Simulation summary

HSE06 on r²SCAN geometries run on an extra Co atom in amorphous Al2O3, charge +3, Fermi level at mid-gap, mean over cells' lowest sites (remark: not checked against measurements; a learned potential made the glass; an electronic state is unsure) finished: solution energy referenced to the isolated Co atom = -1.09 eV
r²SCAN run on MoN (Pnma), Si atom occupying a N lattice site, Δμi ≤ 0 and vacancy E_f ≥ 0 as the only bounds on the rich limits, no limits from other compounds (remark: not checked against measurements; the perfect host can distort, which makes this less sure) finished: solution energy of Si under Mo-rich conditions, relative to bulk Si = 3.37 eV, solution energy of Si under N-rich conditions, relative to bulk Si = 4.40 eV
PBEsol on r²SCAN geometries run on amorphous Ta39Al14N47 with one added Al atom, starting positions at the largest voids, after relaxation, mean over sites (remark: not checked against measurements; a learned potential made the glass) finished: E_sol (ref. bulk Al) = 0.62 eV
RPBE on r²SCAN geometries run on MoSi2 (I4/mmm), interstitial Cu (remark: not checked against measurements; may not be converged with the cell's size) finished: dissolution energy of Cu, referenced to bulk Cu = 3.13 eV
r²SCAN on r²SCAN+rVV10 geometries run on HfO2 in non-crystalline form, one H2 molecule, site of lowest insertion energy in one supercell, nearest atom of the unperturbed glass 2.41 Å from its center, tightest contact H–O 2.20 Å (remark: not checked against measurements; a learned potential made the glass; for the intact gas, which may also react with the glass) finished: gas insertion energy E_ins (w.r.t. the free gas, negative for binding) = 0.09 eV
optB86b-vdW on r²SCAN geometries run on NiSi (Pnma), Na on Si's site, rich limits set by the pure elements or spontaneous vacancies, ignoring other compounds (remark: not checked against measurements) finished: solution energy of Na under Ni-rich conditions, relative to bulk Na = 1.02 eV, solution energy of Na under Si-rich conditions, relative to bulk Na = 2.00 eV
RPBE on r²SCAN geometries run on Al3Sc (Pm-3m), In on Sc's site (remark: not checked against measurements) finished: heat of solution of indium (references: bulk In and bulk Sc) = 3.35 eV
r²SCAN run on W (Im-3m), substitutional Li atom (remark: not checked against measurements) finished: dissolution energy of Li, referenced to bulk Li = 1.57 eV
r²SCAN on r²SCAN+rVV10 geometries run on amorphous SiOCN with 11 at.% H (Si40O40N18C10H14 model), one H2O molecule, site of lowest insertion energy in one supercell, nearest atom of the unperturbed glass 1.99 Å from its center, tightest contact H–N 1.83 Å (remark: not checked against measurements; the glass is a bond-switching model; for the intact gas, which may also react with the glass) finished: gas insertion energy E_ins (w.r.t. the free gas, negative for binding) = -0.57 eV
r²SCAN run on amorphous Ti38B25N37 with one added Cu atom, starting positions at the largest voids, after relaxation, mean over sites (remark: not checked against measurements; a learned potential made the glass; the glass settled further at some sites) finished: E_sol (ref. bulk Cu) = 0.98 eV
RPBE on r²SCAN geometries run on Ir (Fm-3m), substitutional Na atom (remark: not checked against measurements) finished: dissolution energy of Na, referenced to bulk Na = 1.63 eV
r²SCAN+rVV10 run on HfSiO4 in non-crystalline form, one H2 molecule, site of lowest insertion energy in one supercell, nearest atom of the unperturbed glass 2.63 Å from its center, tightest contact H–O 2.26 Å (remark: not checked against measurements; a learned potential made the glass) finished: gas insertion energy E_ins (w.r.t. the free gas, negative for binding) = -0.16 eV, zero-point correction to the dissolution energy = 0.10 eV
PBE0-D3(BJ) on r²SCAN+rVV10 geometries run on a-BN (sp²), one HF molecule, site of lowest insertion energy in one supercell, nearest atom of the unperturbed glass 2.72 Å from its center, tightest contact H–N 1.74 Å (remark: not checked against measurements; the glass is a bond-switching model; for the intact gas, which may also react with the glass) finished: gas insertion energy E_ins (w.r.t. the free gas, negative for binding) = -0.65 eV
optB86b-vdW on r²SCAN geometries run on TiSi2 (Fddd), Al atom occupying a Si lattice site (remark: not checked against measurements) finished: heat of solution of aluminum (references: bulk Al and bulk Si) = 0.40 eV
optB86b-vdW on r²SCAN geometries run on Mo (Im-3m), substitutional Cu atom (remark: not checked against measurements) finished: dissolution energy of Cu, referenced to bulk Cu = 1.03 eV
PBE0-D3(BJ) on r²SCAN+rVV10 geometries run on hydrogenated a-Si containing 10 atomic percent hydrogen (represented by H12Si108), one H2 molecule, guest in the most stable position of one cell, its centre 2.32 Å from the nearest atom of the empty glass, nearest guest–host pair H–H at 2.17 Å (remark: not checked against measurements; a learned potential made the glass) finished: gas insertion energy E_ins (w.r.t. the free gas, negative for binding) = -0.13 eV